## Lu (10-10) (P63/mmc), 12.2 Å slab
SevenNet-l3i5 (machine-learned potential) results
surface energy σ: 0.72 J/m^2